RbPu2F7 in Cmmm by r²SCAN+U -> mean Rb Bader volume 29.6 Å³, mean Pu Bader volume 18.4 Å³, mean F Bader volume 17.6 Å³
Mg3InSn2 in C2/c by r2SCAN -> resistivity–mean free path product along the worst axis 25.8 ×10⁻¹⁶ Ω m²
Co3NiN (cobalt nickel nitride) in Pm-3m by r2SCAN -> real part of the dielectric constant at a wavelength of 633 nm -0.08, optical dielectric constant (imaginary part, 633 nm) 20
Co-Ni-Cu compound CoNiCu in P4/nmm by r2SCAN -> resistivity–mean free path product along the worst axis 9.43 ×10⁻¹⁶ Ω m², current spin polarisation P 53 %
Sr6In5Ga in Cmmm by r2SCAN -> resistivity–mean free path product along the worst axis 17.7 ×10⁻¹⁶ Ω m²
Zn2Ti3O8 in C2/m by r2SCAN -> energy above hull (E_hull) 47 meV per atom, cohesive energy (E_coh) 5.83 eV atom⁻¹, mass density 4.63 g/cc [measured: ZnTi1.5O4 (alloy, spinel, Fd-3m): density 4.52 g/cm³ (X-ray density)]
Co-Ni-Pt compound CoNiPt2 in P4/mmm by r2SCAN -> interband ε_2 averaged over 800–2500 nm 35
Nb-Mo compound NbMo6 in R-3m by r2SCAN -> volume per atom 15.9 Å³/atom
Ca2Mg2As2O in I4/mmm by r2SCAN -> first-order pressure coefficient of the electronic gap -21.8 meV/GPa, theoretical change in band gap per unit volumetric strain 1.55 eV, theoretical rate of change of the minimum vertical gap with the natural logarithm of volume 1.10 eV, bulk modulus 70.9 GPa
Sc-Mo-Pt compound Sc2MoPt9 in P4/mmm by r2SCAN -> volume per atom 15.6 Å³/atom
La2NiGeO6 in C2/m by r²SCAN+U shifted to the HSE06 gap -> static refractive index n(0) 2.09, optical permittivity ε_opt 4.38, optical constant n at 589 nm 2.13, long-wavelength birefringence 0.045, Δn(589 nm) 0.047, ν_d 39
RbZn2MnCl8 (rubidium zinc manganese chloride) in P-1 by HSE06 -> theoretical direct gap E_g^dir 1.28 eV
Y4AsS2 in C2/m by r2SCAN -> CIELAB lightness L* 66, CIELAB a* 5, color parameter b* 6, chroma C* 8
C12H11N2O8V in P21/m by r²SCAN+rVV10 -> ΔE(VB1–VB2) 0.37 eV
HfRh5Ge in P4/mmm by r2SCAN -> resistivity–mean free path product along the worst axis 10.1 ×10⁻¹⁶ Ω m²
Mg8Mn3O11 (magnesium manganese oxide) in R-3m by r²SCAN+U -> maximum spin moment within an atomic sphere 4.24 Bohr magnetons
CoGe in P63/mmc by r2SCAN -> CIELAB lightness L* 73, CIELAB a* 2, color parameter b* 9, chroma C* 9
AcScNpO6 (actinium scandium neptunium oxide) in P-31c, Mössbauer hyperfine parameters of 237Np by r2SCAN -> Np isomer shift relative to NpAl2 -62 mm/s
YZrF7 in P21 by HSE06 -> theoretical band-gap energy 8.42 eV
La6Co2N (lanthanum cobalt nitride) in C2/m by r²SCAN+rVV10 -> magnetization 0.016 T, spin polarization ratio at the Fermi level 3 %
In3Ga5O12 (indium gallium oxide) in Ia-3d by r2SCAN -> Ga–O nearest-neighbor distance 1.83 angstrom, In–O nearest-neighbor distance 2.28 angstrom
Mg-In-Al compound Mg2In8Al in P4/mmm by r2SCAN -> resistivity–mean free path product along the worst axis 12.0 ×10⁻¹⁶ Ω m²
Ba2AgO2F in R-3m by r2SCAN -> volume per atom 22.6 Å³/atom
Zr-Ti-Pd-Ag compound ZrTiPdAg in P4mm by r2SCAN -> theoretical band-gap energy 0.00 eV